Calculations on In3Au2AgY3 in P-62m, no. 189 with r2SCAN (remark: metallic, and in good metals electrons carry most of the heat) yield a Pugh's ductility index (B/G) of 2.33, a longitudinal wave velocity of 3.92 km/s, a shear sound velocity of 2.05 km/s, an average sound velocity of 2.29 km/s, a Debye temperature (Θ_D) of 240 K and a minimum phonon thermal conductivity of 0.55 W/(m·K).

With r2SCAN, we obtain for ZnMgCa3 in Cmcm, no. 63 (remark: metallic, and in good metals electrons carry most of the heat) a Pugh's ductility index (B/G) of 1.51, a longitudinal wave velocity of 4.60 km/s, a shear sound velocity of 2.73 km/s, an average sound velocity of 3.02 km/s, a Debye temperature (Θ_D) of 287 K and a minimum phonon thermal conductivity of 0.57 W/(m·K).

Calculations on AgBS2 in P2_1, no. 4 with r2SCAN yield a Pugh's ductility index (B/G) of 2.71, a longitudinal wave velocity of 3.65 km/s, a shear sound velocity of 1.82 km/s, an average sound velocity of 2.04 km/s, a Debye temperature (Θ_D) of 227 K and a minimum phonon thermal conductivity of 0.57 W/(m·K).

Calculations on Fe2Ba2P2N in C2/m, no. 12 with r2SCAN yield a Pugh's ductility index (B/G) of 1.52, a longitudinal wave velocity of 4.58 km/s, a shear sound velocity of 2.71 km/s, an average sound velocity of 3.00 km/s, a Debye temperature (Θ_D) of 326 K and a minimum phonon thermal conductivity of 0.74 W/(m·K).